When Σ3 (112)[11̄0] symmetric tilt grain boundary of CsCl-structured NiAl with substitutional Ti on Al sites (number of solute atoms per unit GB area = 1.24 nm⁻²) is calculated with DFT-r2SCAN (remark: not checked against measurements), the energy of segregation from the same kind of site in bulk NiAl to the most stable site (negative if bound) is -0.06 eV.